Relaxed structures from a DFT study of V on Si's site at the Si core of the 90° Shockley partial in SiC (F-43m)

They can include metastable forms and reference structures, such as a clean host or a free molecule. Learned potentials proposed many of the starting structures, and made any amorphous part.

The defect in the dipole's cell (C288Si287V, charge +1), relaxed in r2SCAN:
576
Lattice="15.0888 -15.1411 0.0158 16.9147 15.1411 -0.0209 0 0 12.3218" pbc="T T T"
C 8.441 -7.879 0.015
C 13.822 -7.879 0.007
Si 15.609 -7.255 0.007
Si 20.909 -7.259 0.004
C 15.642 -5.363 0.012
C 20.928 -5.387 0.011
Si 22.699 -4.787 0.029
Si 6.595 -4.703 0.008
Si 12.083 -4.706 0.005
Si 17.432 -4.737 0.01
C 22.752 -2.902 0.029
C 27.845 -2.913 0.008
C 12.179 -2.812 0.009
C 17.536 -2.847 0.011
Si 14.033 -2.191 0.015
Si 19.337 -2.224 0
C 14.314 -0.308 0.033
Si 16.11 0.325 0.011
C 16.289 2.214 0.011
C 27.272 2.161 0.002
C 11.093 2.363 0.013
Si 18.09 2.843 0.004
Si 12.85 2.915 0.017
C 18.159 4.733 0.007
C 23.551 4.681 0.029
C 12.877 4.775 0.016
Si 25.353 5.331 0.003
Si 9.35 5.4 0.004
Si 14.641 5.386 0.011
Si 19.955 5.352 0.008
C 9.342 7.247 0.008
C 14.639 7.26 0.011
C 19.967 7.251 0.003
Si 11.106 7.859 0.028
Si 16.403 7.891 0.003
Si 21.755 7.883 0.005
C 16.362 9.777 -0.004
C 21.728 9.786 -0.008
Si 12.827 10.36 0.009
Si 18.125 10.409 -0.009
Si 10.955 0.522 0.119
Si 23.548 2.754 0.067
C 11.081 9.719 0.053
Si 24.522 -2.322 0.173
C 25.057 -0.498 0.606
C 26.592 -0.491 1.314
Si 8.784 0.507 1.254
C 13.06 -12.931 1.538
Si 14.822 -12.295 1.538
C 14.743 -10.404 1.543
C 20.038 -10.371 1.524
Si 11.132 -9.798 1.548
Si 16.511 -9.774 1.54
C 11.126 -7.875 1.544
C 16.493 -7.887 1.545
C 21.779 -7.884 1.542
Si 18.264 -7.257 1.544
Si 12.928 -7.248 1.549
C 18.292 -5.375 1.549
C 7.546 -5.3 1.544
Si 9.362 -4.666 1.518
C 20.148 -2.873 1.548
C 3.823 -2.816 1.545
C 9.41 -2.742 1.468
Si 11.325 -2.152 1.54
C 22.171 -0.384 1.495
C 16.94 -0.32 1.545
Si 3.487 0.341 1.534
Si 18.766 0.308 1.511
Si 30.18 0.315 1.498
C 3.27 2.225 1.516
C 18.965 2.197 1.538
C 8.469 2.32 1.487
Si 26.273 2.728 1.55
Si 20.8 2.802 1.539
Si 4.988 2.904 1.504
Si 10.22 2.958 1.548
C 20.849 4.707 1.546
C 26.246 4.669 1.537
Si 6.7 5.404 1.514
Si 17.281 5.369 1.547
C 17.292 7.259 1.544
C 22.667 7.25 1.548
Si 19.072 7.889 1.541
C 19.039 9.786 1.533
Si 15.462 10.398 1.536
Si 20.818 10.427 1.531
C 15.37 12.283 1.52
Si 17.108 12.931 1.514
C 16.901 14.823 1.494
Si 23.547 -7.289 1.559
Si 7.543 -7.235 1.558
C 23.542 -5.444 1.566
C 12.958 -5.344 1.553
Si 20.067 -4.757 1.551
Si 25.291 -4.834 1.631
Si 14.768 -4.728 1.554
C 14.871 -2.834 1.561
Si 21.923 -2.274 1.56
Si 26.964 -2.326 1.555
Si 16.695 -2.206 1.551
Si 5.604 -2.144 1.552
C 5.336 -0.256 1.562
C 11.727 -0.286 1.605
Si 13.499 0.339 1.573
C 13.655 2.226 1.557
Si 15.436 2.853 1.553
C 15.5 4.739 1.551
C 10.227 4.8 1.551
Si 22.656 5.326 1.568
Si 11.998 5.389 1.556
C 11.991 7.248 1.564
Si 13.751 7.878 1.553
C 13.713 9.753 1.551
C 25.262 -2.992 1.718
C 24.387 2.107 1.657
Si 23.921 0.232 1.871
C 9.123 -0.28 2.927
Si 8.596 -2.109 3.035
C 29.283 -0.333 3
Si 21.342 0.266 3.026
Si 27.404 0.267 2.959
Si 7.579 2.961 3.026
C 7.584 4.808 3.047
C 15.72 -12.926 3.077
Si 17.468 -12.288 3.078
C 12.052 -10.414 3.086
C 17.4 -10.405 3.08
Si 13.837 -9.779 3.084
Si 19.153 -9.763 3.077
C 8.441 -7.884 3.095
C 13.821 -7.881 3.088
C 19.135 -7.893 3.084
Si 15.608 -7.257 3.088
Si 20.896 -7.275 3.085
Si 10.234 -7.229 3.087
C 15.641 -5.365 3.093
C 20.904 -5.419 3.091
C 10.251 -5.3 3.079
Si 22.669 -4.845 3.098
Si 12.074 -4.699 3.096
Si 17.43 -4.74 3.091
Si 6.647 -4.642 3.088
C 22.675 -3.02 3.095
C 17.53 -2.852 3.093
C 27.847 -2.901 3.102
C 12.153 -2.795 3.112
C 6.643 -2.667 3.079
Si 2.86 -2.201 3.074
Si 14.016 -2.19 3.106
Si 19.324 -2.228 3.087
C 2.62 -0.309 3.055
C 14.275 -0.305 3.131
C 19.546 -0.339 3.068
Si 0.822 0.322 3.051
Si 16.099 0.324 3.099
Si 10.875 0.358 3.133
C 11.025 2.242 3.08
C 16.286 2.211 3.091
C 21.662 2.154 3.101
C 27.249 2.166 3.061
C 5.828 2.355 3.052
Si 18.091 2.839 3.082
Si 29.037 2.823 3.054
Si 12.8 2.862 3.094
C 12.851 4.739 3.094
C 18.161 4.733 3.084
C 23.548 4.68 3.129
Si 25.354 5.327 3.085
Si 9.347 5.405 3.086
Si 14.624 5.366 3.091
Si 19.959 5.355 3.085
C 14.63 7.246 3.09
C 9.341 7.255 3.091
C 19.977 7.262 3.08
Si 11.109 7.852 3.11
Si 16.397 7.883 3.083
Si 21.77 7.901 3.083
C 11.09 9.702 3.134
C 16.358 9.77 3.076
C 21.759 9.827 3.071
Si 12.826 10.361 3.097
Si 18.121 10.405 3.07
C 18.022 12.294 3.055
Si 14.464 12.919 3.051
Si 6.01 0.503 3.168
Si 23.537 2.756 3.187
Si 24.356 -2.347 3.271
C 23.845 -0.514 3.735
Si 8.098 0.525 4.232
C 22.306 -0.505 4.41
C 26.736 -0.378 4.545
C 8.441 2.327 4.546
C 13.042 -12.935 4.616
Si 14.812 -12.299 4.619
C 14.738 -10.408 4.625
C 20.034 -10.368 4.627
Si 11.15 -9.776 4.63
Si 16.508 -9.777 4.624
C 11.136 -7.863 4.629
C 16.49 -7.89 4.628
C 21.78 -7.88 4.626
Si 18.262 -7.262 4.628
Si 23.548 -7.28 4.644
Si 7.541 -7.236 4.634
Si 12.932 -7.241 4.63
C 18.287 -5.383 4.632
C 7.543 -5.303 4.628
C 12.961 -5.34 4.635
Si 20.061 -4.772 4.631
Si 9.353 -4.661 4.63
Si 14.769 -4.728 4.635
C 20.135 -2.898 4.629
C 3.799 -2.837 4.609
C 14.871 -2.837 4.642
C 9.39 -2.732 4.633
Si 21.906 -2.331 4.618
Si 26.959 -2.27 4.632
Si 5.562 -2.15 4.605
Si 16.691 -2.207 4.634
C 5.151 -0.287 4.622
C 16.925 -0.321 4.636
Si 3.408 0.331 4.613
Si 18.739 0.312 4.613
Si 30.152 0.311 4.561
C 3.257 2.225 4.606
C 13.635 2.222 4.639
C 18.95 2.201 4.625
Si 15.426 2.847 4.63
Si 20.779 2.816 4.625
Si 26.343 2.808 4.635
Si 4.979 2.907 4.606
Si 10.196 2.904 4.613
C 15.494 4.733 4.63
C 20.841 4.716 4.629
C 26.282 4.713 4.62
C 10.219 4.767 4.62
Si 22.649 5.337 4.649
Si 6.7 5.404 4.598
Si 11.987 5.373 4.636
Si 17.277 5.363 4.625
C 11.987 7.237 4.645
C 17.288 7.253 4.622
C 22.663 7.255 4.628
Si 13.748 7.869 4.632
Si 19.068 7.882 4.62
C 13.714 9.742 4.63
C 19.032 9.776 4.61
Si 15.458 10.396 4.614
Si 20.808 10.416 4.607
C 15.365 12.286 4.597
Si 17.102 12.93 4.591
C 16.886 14.824 4.566
C 23.544 -5.428 4.651
Si 25.3 -4.823 4.688
C 25.277 -2.973 4.743
Si 11.28 -2.149 4.673
C 11.556 -0.265 4.741
Si 13.423 0.344 4.676
C 24.562 2.142 4.741
Si 24.991 0.259 4.954
C 7.796 -0.27 5.904
C 6.51 -2.81 6.148
Si 8.293 -2.117 6.086
C 19.633 -0.343 6.11
C 29.364 -0.337 6.119
Si 0.804 0.319 6.146
Si 6.023 0.347 6.115
Si 21.515 0.256 6.053
Si 27.569 0.265 6.079
C 5.882 2.244 6.123
C 21.693 2.154 6.141
Si 7.592 2.94 6.095
C 7.583 4.791 6.13
Si 18.118 10.402 6.148
C 18.017 12.292 6.134
Si 14.469 12.909 6.139
C 15.715 -12.928 6.161
Si 17.465 -12.29 6.162
C 12.056 -10.409 6.17
C 17.401 -10.403 6.166
Si 13.839 -9.776 6.168
Si 19.155 -9.757 6.166
C 8.441 -7.881 6.175
C 13.822 -7.879 6.17
C 19.142 -7.882 6.17
Si 15.609 -7.255 6.17
Si 20.909 -7.261 6.17
Si 10.233 -7.229 6.171
C 15.642 -5.364 6.174
C 20.928 -5.388 6.175
C 10.254 -5.302 6.169
Si 22.7 -4.788 6.19
Si 6.59 -4.703 6.162
Si 12.077 -4.702 6.18
Si 17.432 -4.739 6.172
C 22.752 -2.903 6.19
C 27.844 -2.915 6.168
C 12.163 -2.804 6.197
C 17.535 -2.849 6.171
Si 2.855 -2.206 6.152
Si 14.016 -2.194 6.186
Si 19.336 -2.226 6.161
C 2.603 -0.316 6.159
C 14.267 -0.31 6.197
Si 16.084 0.323 6.171
C 16.279 2.21 6.17
C 27.272 2.16 6.164
C 11.057 2.326 6.175
Si 18.084 2.84 6.163
Si 23.548 2.754 6.226
Si 29.047 2.833 6.15
Si 12.82 2.892 6.177
C 18.155 4.73 6.166
C 23.551 4.68 6.189
C 12.864 4.759 6.177
Si 19.952 5.35 6.168
Si 25.353 5.33 6.163
Si 9.347 5.394 6.155
Si 14.63 5.376 6.171
C 9.341 7.245 6.164
C 19.964 7.248 6.163
C 14.633 7.253 6.172
Si 11.105 7.857 6.186
Si 16.398 7.885 6.163
Si 21.752 7.88 6.165
C 11.08 9.717 6.212
C 16.356 9.771 6.155
C 21.723 9.782 6.151
Si 12.826 10.358 6.168
Si 24.522 -2.323 6.334
Si 10.863 0.487 6.356
C 25.058 -0.499 6.767
Si 8.686 0.504 7.339
C 26.592 -0.491 7.475
C 8.47 2.341 7.615
C 13.058 -12.933 7.703
Si 14.82 -12.296 7.704
C 14.742 -10.406 7.706
C 20.046 -10.397 7.698
Si 11.131 -9.799 7.712
Si 16.51 -9.775 7.706
C 11.126 -7.875 7.711
C 16.493 -7.887 7.709
C 21.781 -7.896 7.709
Si 18.264 -7.258 7.71
Si 23.548 -7.294 7.718
Si 7.54 -7.238 7.715
Si 12.928 -7.249 7.712
C 18.292 -5.375 7.712
C 23.542 -5.448 7.726
C 7.534 -5.304 7.703
C 12.96 -5.345 7.718
Si 20.067 -4.759 7.714
Si 14.769 -4.729 7.716
Si 9.339 -4.632 7.688
C 20.149 -2.874 7.708
C 3.79 -2.839 7.696
C 14.873 -2.836 7.722
C 9.343 -2.65 7.657
Si 21.924 -2.275 7.72
Si 26.964 -2.327 7.716
Si 5.557 -2.191 7.689
Si 16.695 -2.207 7.71
Si 11.295 -2.128 7.732
C 22.172 -0.385 7.655
C 5.285 -0.301 7.688
C 16.938 -0.321 7.697
Si 3.463 0.327 7.688
Si 18.765 0.308 7.666
Si 30.176 0.313 7.666
C 3.277 2.216 7.682
C 13.653 2.226 7.718
C 18.964 2.196 7.695
Si 26.272 2.728 7.711
Si 20.799 2.8 7.698
Si 5.01 2.868 7.668
Si 15.435 2.852 7.711
Si 10.214 2.969 7.694
C 15.498 4.737 7.711
C 20.848 4.704 7.705
C 26.246 4.669 7.698
C 10.227 4.809 7.707
Si 22.655 5.323 7.727
Si 6.706 5.387 7.677
Si 11.998 5.393 7.715
Si 17.278 5.365 7.706
C 22.664 7.245 7.708
C 11.991 7.251 7.724
C 17.287 7.255 7.704
Si 13.75 7.878 7.713
Si 19.065 7.881 7.7
C 13.712 9.753 7.712
C 19.026 9.775 7.691
Si 15.46 10.396 7.697
Si 20.8 10.407 7.687
C 15.368 12.281 7.681
Si 17.105 12.928 7.676
C 16.892 14.821 7.668
Si 25.291 -4.836 7.79
C 11.694 -0.273 7.825
Si 13.481 0.34 7.758
C 24.387 2.107 7.818
C 25.262 -2.993 7.879
Si 23.921 0.231 8.031
C 7.999 -0.228 8.979
Si 27.403 0.267 9.122
C 15.727 -12.929 9.241
Si 17.478 -12.294 9.239
C 12.052 -10.417 9.247
C 17.403 -10.41 9.243
Si 13.836 -9.78 9.246
Si 19.159 -9.775 9.239
C 13.823 -7.883 9.249
C 19.137 -7.901 9.247
Si 15.608 -7.257 9.249
Si 20.898 -7.282 9.248
Si 10.229 -7.221 9.246
C 10.244 -5.276 9.236
Si 6.601 -4.696 9.243
C 6.535 -2.788 9.232
Si 2.858 -2.21 9.236
Si 19.326 -2.227 9.246
Si 8.334 -2.114 9.176
C 2.638 -0.318 9.227
C 19.547 -0.338 9.225
C 29.281 -0.334 9.166
Si 0.831 0.32 9.221
Si 21.343 0.266 9.185
Si 6.119 0.38 9.204
C 5.901 2.248 9.206
C 16.292 2.212 9.249
C 27.247 2.166 9.223
C 11.069 2.335 9.241
Si 18.094 2.838 9.241
Si 29.036 2.822 9.217
Si 7.612 2.913 9.162
C 18.16 4.73 9.244
C 7.596 4.773 9.218
Si 19.956 5.349 9.245
Si 25.353 5.328 9.246
Si 9.349 5.404 9.242
C 19.967 7.249 9.241
Si 16.399 7.886 9.244
Si 21.756 7.882 9.243
C 16.357 9.772 9.237
C 21.729 9.79 9.23
Si 18.119 10.403 9.231
C 18.02 12.292 9.218
Si 14.464 12.918 9.214
C 8.439 -7.881 9.255
C 15.643 -5.366 9.253
C 20.904 -5.424 9.253
Si 22.669 -4.848 9.259
Si 12.075 -4.696 9.256
Si 17.431 -4.739 9.251
C 22.675 -3.022 9.256
C 17.533 -2.85 9.251
C 27.847 -2.901 9.264
C 12.155 -2.797 9.27
Si 14.024 -2.188 9.264
C 14.308 -0.305 9.284
Si 16.116 0.325 9.255
C 21.662 2.154 9.261
Si 23.536 2.756 9.347
Si 12.836 2.9 9.25
C 23.548 4.68 9.289
C 12.867 4.766 9.256
Si 14.635 5.38 9.251
C 9.339 7.253 9.251
C 14.635 7.255 9.251
Si 11.109 7.853 9.269
C 11.09 9.702 9.295
Si 12.826 10.362 9.258
Si 24.356 -2.348 9.432
Si 10.917 0.479 9.366
C 23.844 -0.514 9.895
C 22.305 -0.505 10.571
V 8.693 0.422 10.623
C 26.734 -0.379 10.706
C 5.299 -0.295 10.746
Si 30.156 0.311 10.724
C 8.472 2.307 10.733
C 16.895 14.823 10.731
C 13.045 -12.936 10.777
Si 14.816 -12.3 10.779
C 14.739 -10.409 10.785
C 20.05 -10.396 10.776
Si 11.15 -9.776 10.788
Si 16.508 -9.778 10.783
C 11.137 -7.863 10.783
C 16.49 -7.89 10.788
C 21.783 -7.892 10.788
Si 18.261 -7.262 10.785
Si 23.548 -7.283 10.807
Si 7.541 -7.237 10.797
Si 12.934 -7.244 10.788
C 18.287 -5.381 10.791
C 23.544 -5.43 10.812
C 7.536 -5.302 10.786
C 12.966 -5.345 10.789
Si 20.061 -4.771 10.79
Si 25.3 -4.824 10.85
Si 14.773 -4.728 10.793
Si 9.341 -4.636 10.774
C 20.134 -2.897 10.789
C 3.798 -2.839 10.777
C 14.88 -2.837 10.797
C 9.345 -2.633 10.756
Si 21.906 -2.331 10.778
Si 26.958 -2.27 10.793
Si 5.565 -2.187 10.773
Si 16.699 -2.205 10.793
Si 11.301 -2.13 10.811
C 16.941 -0.319 10.794
Si 3.484 0.328 10.755
Si 13.495 0.35 10.83
Si 18.747 0.313 10.773
C 3.288 2.217 10.759
C 13.657 2.234 10.797
C 18.954 2.202 10.785
Si 20.78 2.816 10.787
Si 26.342 2.808 10.796
Si 5.019 2.87 10.753
Si 10.241 2.945 10.781
Si 15.443 2.855 10.791
C 15.503 4.741 10.791
C 20.842 4.716 10.791
C 26.281 4.714 10.781
C 10.223 4.791 10.788
Si 22.649 5.336 10.811
Si 6.709 5.388 10.759
Si 12.001 5.389 10.799
Si 17.283 5.366 10.786
C 11.989 7.246 10.808
C 17.29 7.256 10.784
C 22.662 7.254 10.79
Si 13.752 7.875 10.793
Si 19.068 7.881 10.781
C 13.716 9.747 10.792
C 19.03 9.776 10.772
Si 15.461 10.399 10.777
Si 20.805 10.408 10.77
C 15.369 12.288 10.76
Si 17.108 12.931 10.755
C 25.277 -2.973 10.904
C 11.679 -0.263 10.886
C 24.561 2.142 10.902
Si 24.989 0.259 11.115
Si 21.515 0.257 12.215
Si 27.569 0.265 12.239
C 15.724 -12.928 12.316
Si 17.475 -12.292 12.313
C 12.056 -10.409 12.328
C 17.404 -10.405 12.319
Si 13.839 -9.776 12.327
Si 19.158 -9.757 12.312
C 19.143 -7.882 12.322
Si 10.235 -7.23 12.32
C 10.258 -5.303 12.304
C 6.522 -2.81 12.319
Si 2.875 -2.202 12.321
Si 8.314 -2.15 12.307
C 2.661 -0.31 12.306
C 7.843 -0.316 12.27
C 19.634 -0.341 12.273
C 29.363 -0.337 12.279
Si 0.832 0.321 12.298
Si 6.091 0.365 12.294
C 5.896 2.248 12.295
C 21.693 2.155 12.303
Si 29.048 2.833 12.309
Si 7.6 2.93 12.29
C 7.591 4.782 12.298
C 18.031 12.3 12.3
Si 14.47 12.91 12.301
